Calculated properties

ordered Sn0.25Ge0.75 [I-42d] was studied in DFT (PBEsol), where its energy of formation equals 0.02 eV per atom.

Within PET-OMat-S (machine-learned potential), Ni2Pd2PtFe3 [Amm2] is found to have an energy of formation of -0.06 eV per atom.